According to r2SCAN, cadmium zinc sulfide (Cd2ZnS3) in Imm2 has a rms displacement at 298 K (S, a) of 0.110 Å, a rms displacement at 298 K (S, b) of 0.107 Å and a rms displacement at 298 K (S, c) of 0.112 Å.
According to r²SCAN + SOC, Ti4MnCo3 intermetallic in P4/mmm has a magnetic anisotropy constant of 0.017 MJ/m³, a magnetic anisotropy energy of 0.0036 meV per magnetic atom, a magnetic anisotropy field of 0.18 T, a magnetic hardness parameter of 0.62 and a bound on the energy product of 11 kJ/m³.
According to r2SCAN, La2ZnSn in P21/m has a field gradient Vzz (Zn) of 3.00 ×10²¹ V/m², a field gradient's asymmetry (Zn) of 0.75, a quadrupole coupling size (Zn) of 8.86 MHz, a highest NQR line (Zn) of 2.44 MHz, a field gradient Vzz (Sn) of 5.34 ×10²¹ V/m² and a field gradient's asymmetry (Sn) of 0.75.
At the r2SCAN level, Ca8PtAg2 intermetallic in C2/m shows a field gradient Vzz (Pt) of -3.03 ×10²¹ V/m², a field gradient's asymmetry (Pt) of 0.74 and a field gradient's asymmetry (Ag) of 0.13.